Computed values

Within GGA-PBEsol, a neutral oxygen monovacancy (V_O) (next to 1 Mn and 1 Ta) in Ba4MnTaO8 (Cmmm) (28-atom simulation cell) (remark: doubtful: the moment doesn't fit the electron count, so bands are partly filled on this k-mesh) is found to have a net spin moment of the cell of 7.778 μB and a largest spin moment on one atom of 3.966 μB.
Within r2SCAN+D3(BJ)-ATM, a neutral H interstitial in La2Y3LuO9 (P3m1) (45-atom cell) is found to have a net spin moment of the cell of 1 μB and a largest spin moment on one atom of 0.072 μB.
Within r²SCAN, Sb substituting for Te (4-fold site) in K2Te5 (C2/m) (1 in 20) (remark: doubtful: the moment doesn't fit the electron count, so bands are partly filled on this k-mesh) is found to have a net spin moment of the cell of 0.750 μB and a largest spin moment on one atom of 0.085 μB.
Within AM05, a neutral arsenic monovacancy (V_As) (site 2 of 3) in GaAlBAs3 (Cm) (36-atom simulation cell) (remark: doubtful: the moment doesn't fit the electron count, so bands are partly filled on this k-mesh) is found to have a net spin moment of the cell of 0.664 μB and a largest spin moment on one atom of 0.108 μB.
Within PBEsol+U, an iron dopant on a vanadium site (Fe_V) in Y2VO5 (C2/c) (1 of 4 replaced) is found to have a net spin moment of the cell of 7 μB and a largest spin moment on one atom of 4.088 μB.
Within r2SCAN+rVV10, a neutral tellurium monovacancy (V_Te) in BaSrTe2 (R-3m) (28-atom simulation cell) (remark: doubtful: the moment doesn't fit the electron count, so bands are partly filled on this k-mesh) is found to have a net spin moment of the cell of 0.750 μB and a largest spin moment on one atom of 0.021 μB.
Within BLYP, a neutral Te-on-Ag antisite in RbAg3Te2 (P-3m1) (36-atom cell) (remark: doubtful) is found to have a net spin moment of the cell of 0.466 μB and a largest spin moment on one atom of 0.139 μB.
A neutral phosphorus monovacancy (V_P) in BaTiP2S8 (P-3) (36-atom simulation cell) was studied in EV93, where its net spin moment of the cell equals 0.999 μB and its largest spin moment on one atom equals 0.234 μB.
A ruthenium dopant on a scandium site (Ru_Sc) in scheelite-type scandium vanadate (1 of 10 replaced) was studied in r²SCAN, where its net spin moment of the cell equals 1 μB and its largest spin moment on one atom equals 0.735 μB.
A thallium dopant on a cadmium site (Tl_Cd) (next to 4 Se) in Cd2Zn2Se3Te (Pm) (12.5% Tl doping) was studied in DFT-LDA, where its net spin moment of the cell equals 0.926 μB and its largest spin moment on one atom equals 0.200 μB.
A chromium dopant on an aluminum site (Cr_Al) in beta-aluminum titanate (8.33% Cr doping) was studied in PBEsol+SOC, where its net spin moment of the cell equals 3 μB, its largest spin moment on one atom equals 2.682 μB and its largest orbital moment on one atom, in size equals 0.033 μB.
Within GGA-PBEsol, a neutral F vacancy (site 3 of 3) in FrY2F7 (Cmmm) (30-atom cell) is found to have a net spin moment of the cell of 1 μB and a largest spin moment on one atom of 0.066 μB.
A Re atom occupying a Sn lattice site in stannite copper zinc tin selenide (1 in 5) was studied in PBEsol+SOC (remark: doubtful: the moment doesn't fit the electron count, so bands are partly filled on this k-mesh), where its net spin moment of the cell equals 1.16 μB, its largest spin moment on one atom equals 0.652 μB and its largest orbital moment on one atom, in size equals 0.088 μB.
Within GGA-PBEsol, a germanium dopant on an aluminum site (Ge_Al) in BeLa3AlS7 (P63) (1 of 4 replaced) is found to have a net spin moment of the cell of 0.989 μB and a largest spin moment on one atom of 0.195 μB.
Within GGA-PBEsol, an arsenic dopant on a selenium site (As_Se) (site 1 of 6) in Cs2ZnP2Se6 (P-1) (1 of 24 replaced) is found to have a net spin moment of the cell of 1 μB and a largest spin moment on one atom of 0.221 μB.
Within TASK, a cobalt dopant on a calcium site (Co_Ca) in cubic calcium metasilicate perovskite (Pm-3m) (25% Co doping) is found to have a net spin moment of the cell of 3 μB.
The neutral hydrogen interstitial (H_i) in SrPtO3 (Cmcm) (30-atom simulation cell) was studied in DFT-LDA (remark: doubtful: the moment doesn't fit the electron count, so bands are partly filled on this k-mesh), where its net spin moment of the cell equals 0.755 μB and its largest spin moment on one atom equals 0.191 μB.
Within r2SCAN+rVV10, a neutral tungsten monovacancy (V_W) (5-fold site) in W2CrTeO12 (P1) (32-atom simulation cell) is found to have a net spin moment of the cell of 6 μB and a largest spin moment on one atom of 1.692 μB.
A tin dopant on a vanadium site (Sn_V) in strontium orthovanadate (R-3m) (25% Sn doping) was studied in GGA-PBEsol, where its net spin moment of the cell equals 1 μB.
A neutral Li interstitial in Li2PbF6 (R3) (36-atom cell) was studied in r²SCAN, where its net spin moment of the cell equals 1 μB and its largest spin moment on one atom equals 0.215 μB.
Within GGA-PBEsol, Cl substituting for F (site 1 of 3) in NiBiF5 (C2/c) (1 in 20) (remark: not the ground state) is found to have a net spin moment of the cell of 8 μB and a largest spin moment on one atom of 1.670 μB.
Al substituting for Ga (4-fold site) in inverse spinel CuGa2O4 (Imma) (1 in 8) was studied in r2SCAN+D4, where its net spin moment of the cell equals 4 μB and its largest spin moment on one atom equals 0.697 μB.
Y substituting for Mo in scheelite-type SrMoO4 (I41/a) (12.5% Y) was studied in AK13, where its net spin moment of the cell equals 3 μB and its largest spin moment on one atom equals 0.572 μB.
Within DFT-LDA, a vanadium dopant on a germanium site in kesterite-type Cu2ZnGeTe4 (1 of 4 replaced) (remark: doubtful: the moment doesn't fit the electron count, so bands are partly filled on this k-mesh) is found to have a net spin moment of the cell of 1.107 μB and a largest spin moment on one atom of 1.506 μB.